compound, space group, case, functional, minimum optical phonon frequency ω_min at the Γ point (imaginary modes negative) [cm-1]
trigonal Te, P3121, -0.75% uniaxial strain along [11-20], PET-OMAD-S (machine-learned potential), 75.09
silver gallium silicide (AgGaSi), #216, -, RPBE, 101.1
lead tungsten sulfide (PbWS4), #88, -, PET-OMAD-S (machine-learned potential), 32.35
yttrium aluminum indium nitride (YAl2InN4), #25, -, PET-OMat-S+D3(BJ) (machine-learned potential), -228.1